r2SCAN predicts that (0001) intrinsic stacking fault of type I1 with an H interstitial in Ru [P63/mmc, #194] (remark: not checked against measurements) has a segregation energy (on the lowest site in the fault, negative if bound) of -0.084 eV.
PBEsol on r²SCAN geometries gives Pt replacing Ir at the coherent twin interface with (111) twin plane in Ir [Fm-3m, #225] (remark: not checked against measurements) a segregation energy (on the site nearest the fault plane, negative if bound) of -0.031 eV.
PBEsol on rescaled r²SCAN geometries (VASP) gives Ru_Al at the ISF on the (111) plane in Al [Fm-3m, #225] (remark: not checked against measurements; the reference site may not be converged) a segregation energy (on the site nearest the fault plane, negative if bound) of 0.108 eV and a segregation energy (on the lowest site near the fault, negative if bound) of -0.085 eV.
RPBE on rescaled r²SCAN geometries (VASP) predicts that Cu on Au's site at the intrinsic stacking fault on (111) in Au [Fm-3m] (remark: not checked against measurements) has a segregation energy (on the site nearest the fault plane, negative if bound) of 0.021 eV and a segregation energy (on the lowest site near the fault, negative if bound) of 0.001 eV.